## HfRuGa in No. 189
r²SCAN, with independent particles results
imaginary part of the film's refractive index at 193 nm: 1.98
index of refraction of the film at 193 nm: 1.75
thickness giving an optical density (OD) of 3 at a wavelength of 193 nm: 54 nm

## A15 V3Ir in Pm-3n
r²SCAN, with independent particles results
imaginary part of the film's refractive index at 193 nm: 2.62
index of refraction of the film at 193 nm: 1.39
thickness giving an optical density (OD) of 3 at a wavelength of 193 nm: 41 nm

## Pd$_{3}$AgBi in No. 11
r²SCAN+rVV10, with independent particles results
imaginary part of the film's refractive index at 193 nm: 1.57
index of refraction of the film at 193 nm: 1.45
thickness giving an optical density (OD) of 3 at a wavelength of 193 nm: 70 nm

## Sc6O5 in C2/m
r²SCAN, with independent particles results
imaginary part of the film's refractive index at 193 nm: 0.44
index of refraction of the film at 193 nm: 1.50

## Ni$_{3}$Fe$_{2}$(SeO$_{3}$)$_{6}$·2H$_{2}$O in No. 2
r²SCAN+U with the gap of HSE06, with independent particles results
imaginary part of the film's refractive index at 193 nm: 0.67
index of refraction of the film at 193 nm: 2.40

## ZrCr$_{2}$ in No. 63
r²SCAN, with independent particles results
imaginary part of the film's refractive index at 193 nm: 2.22
index of refraction of the film at 193 nm: 1.04

## Y3CoO6 in Cmc21
r²SCAN with the gap of HSE06, with independent particles results
imaginary part of the film's refractive index at 193 nm: 0.48
index of refraction of the film at 193 nm: 2.10

## Tb$_{2}$CoGa$_{8}$ in No. 123
r²SCAN, with independent particles results
imaginary part of the film's refractive index at 193 nm: 2.38
index of refraction of the film at 193 nm: 1.25
thickness giving an optical density (OD) of 3 at a wavelength of 193 nm: 46 nm